When tetragonal MgBa2H2Se2 in I4/mmm is calculated with HSE06 hybrid DFT, the average volume per atom is 23.6 Å³ per atom.
When tetragonal Ni2CoFe in P4/mmm is calculated with r2SCAN meta-GGA, the average volume per atom is 10.9 Å³ per atom.
When rhombohedral Cr3GaO6 in R3 is calculated with HSE06 hybrid DFT, the calculated band-gap energy is 4.56 eV.
We ran r2SCAN+rVV10 on orthorhombic CrSc22GdTe12S24 in Pmm2 (remark: the magnetic order is undecided) and found that its largest local moment is 6.96 μ_B, its saturation magnetization is 0.03 T and its lowest energy among non-FM spin configurations, referenced to FM is -4 meV per magnetic atom.
When monoclinic Zr7Zn2N10 in C2/m is calculated with r2SCAN meta-GGA, the calculated band-gap energy is 0.00 eV.
When tetragonal Be4AgPd5 in P4/mmm is calculated with r2SCAN meta-GGA, the average volume per atom is 12.1 Å³ per atom.
We ran r2SCAN meta-GGA on tetragonal Cd8Pt3 in I4/mmm (without spin polarization) and found that its volumetric mass density is 9.93 g cm⁻³, its atomization energy per atom is 2.58 eV per atom and its total DOS at the Fermi energy is 0.412 per eV per atom.
We ran HSE06 hybrid DFT on tetragonal ZnCdMg2Te4 in P-42m and found that its calculated minimum direct band gap is 2.45 eV and its calculated E_g (with SOC) is 2.17 eV.
We ran r2SCAN meta-GGA on orthorhombic NiY2Si3 in Fddd and found that its average volume per atom is 18.5 Å³ per atom.
We ran r2SCAN meta-GGA on tetragonal ZnCdMgAs2 in P42/nmc and found that its modulus of rigidity is 26 GPa and its Young modulus is 66 GPa.
We ran r2SCAN+rVV10 on K4PbI6 in R-3c and found that its average volume per atom is 42.3 Å³ per atom.
When Ta7Se2S in C2/m is calculated with r2SCAN+rVV10, the average volume per atom is 18.0 Å³ per atom.
When rhombohedral Zr4RbO2N3 in R-3m is calculated with r2SCAN meta-GGA, the ΔH_f is -2.08 eV per atom.
When cubic CdBi2Se4 in Fd-3m is calculated with r2SCAN+rVV10, the average volume per atom is 30.1 Å³ per atom.
When the (10-11) facet of hexagonal Al9Co2La in P6/mmm (without spin polarization) is calculated with r2SCAN meta-GGA, the surface energy is 1.41 J/m^2.
When the (021) facet of monoclinic Mo7Hf in C2/m is calculated with r2SCAN meta-GGA, the E_vac − E_F is 4.18 eV.
When tetragonal AlGaZn2Li2As4 in I-42m is calculated with r2SCAN meta-GGA, the donor level depth E_C − E_D (hydrogenic model) is 6.6 meV, the effective Bohr radius of a hydrogenic donor is 78.7 Å and the static dielectric constant for point-charge screening is 13.9.
We ran r2SCAN meta-GGA on monoclinic Co21La5B3 in Cm and found that its magnetic moment is 0.89 Bohr magnetons per atom.
We ran r2SCAN meta-GGA on rhombohedral Sn9Pd6Zr5 in R3m and found that its compression modulus is 92 GPa.
We ran an optimally tuned hybrid with spin-orbit coupling on orthorhombic TaThN3 in Pnma and found that its calculated band-gap energy is 1.18 eV.
When rhombohedral PdGe64 in R-3m is calculated with HSE06 hybrid DFT, the calculated band-gap energy is 0.43 eV.
When rhombohedral RaGe3 in R-3m is calculated with r2SCAN+rVV10, the average volume per atom is 27.6 Å³ per atom.
When the (114) facet of tetragonal MoAc2O6 in I41/acd is calculated with r2SCAN meta-GGA, the surface energy is 0.69 J/m^2.
When Ca2PbY2O4(BO3)2 in P21/c is calculated with r2SCAN meta-GGA, the average volume per atom is 12.2 Å³ per atom.